According to DFT (r2SCAN), α-lead(IV) oxide [Pbcn, no. 60] has a calculated bandgap of 0.0 eV. Experimentally, PbO2 (β, P42/mnm) has an optical gap of 1.7 eV.

At the hybrid DFT (HSE06) level, Li [Im-3m] (-2.4% uniaxial strain along [001]) shows a calculated bandgap of 0.0 eV. Measurements on unstrained Li (bcc, Im-3m) find a band gap of 0 eV (a metal, no gap).

At the HISS level, Ti2CuIn [P4/mmm, no. 123] (fixed Ti2PdIn cell) shows a calculated bandgap of 0.0 eV.

At the HISS level, AsTe2 [C2/m, no. 12] (+4.5% shear, axes [001] and [010]) shows a calculated bandgap of 0.0 eV.